Simulation summary

compound, symmetry, system, theory, result
Ga₂Al₄PNAs₄, "Cm, no. 8", applied [001]–[010] shear of +4.5%, r2SCAN, strain-induced change in total energy 7.229 meV atom⁻¹; shear stress 2.577 GPa
PbCO2Cl, C2/m, -2% biaxial strain in the (010) plane, PBEsol, strain-induced change in total energy 3.992 meV atom⁻¹; half-trace of the in-plane stress tensor (compression negative) -2.112 GPa
anticotunnite lithium sulfide, -, -1.5% (100) biaxial strain, PET-OMat-S (machine-learned potential), strain-induced change in total energy 1.938 meV atom⁻¹; half-trace of the in-plane stress tensor (compression negative) -1.514 GPa
ordered In₀.₅Ga₀.₅Se₀.₇₅Te₀.₂₅, "Cm, no. 8", "+2% (100) biaxial strain, out-of-plane dimension fixed", rVV10, strain-induced change in total energy 6.196 meV atom⁻¹; half-trace of the in-plane stress tensor (compression negative) 1.604 GPa
ordered Al₀.₇₅Ga₀.₂₅O, "P1, no. 1", uniaxial strain ∥ [001]: +2.4%, r2SCAN, strain-induced change in total energy 3.593 meV atom⁻¹; σ_uniaxial (tensile > 0) 3.256 GPa
PtAg₃, "Pm-3m, no. 221", "uniaxially strained by +3% along [111], zero transverse strain", EAM (force field), strain-induced change in total energy 8.713 meV atom⁻¹; σ_uniaxial (tensile > 0) 5.399 GPa
yttrium niobate, "P2/c, no. 13", uniaxial strain ∥ [100]: +2.4%, PBEsol, strain-induced change in total energy 5.051 meV atom⁻¹; σ_uniaxial (tensile > 0) 5.649 GPa
titanium orthosilicate, "I-4, no. 82", +1% (001) biaxial strain, rigid-ion Morse (force field), strain-induced change in total energy 1.092 meV atom⁻¹; half-trace of the in-plane stress tensor (compression negative) 0.871 GPa
WNi4, I4/m, -1.2% uniaxial strain along [110], PET-OMAD-S (machine-learned potential), strain-induced change in total energy 1.181 meV atom⁻¹; σ_uniaxial (tensile > 0) -2.781 GPa
ordered AuGaTe₁.₅Se₀.₅, "C2, no. 5", -3.6% (001) biaxial strain, r2SCAN, strain-induced change in total energy 17.96 meV atom⁻¹; half-trace of the in-plane stress tensor (compression negative) -2.858 GPa
Hf₄IrAu, "P4/mmm, no. 123", uniaxial strain ∥ [001]: +1%, PET-OMat-S (machine-learned potential), strain-induced change in total energy 0.618 meV atom⁻¹; σ_uniaxial (tensile > 0) 0.956 GPa
magnesium metasilicate, "Ibam, no. 72", applied [001]–[010] shear of +3.38%, PET-OMat-S (machine-learned potential), strain-induced change in total energy 2.634 meV atom⁻¹; shear stress 1.718 GPa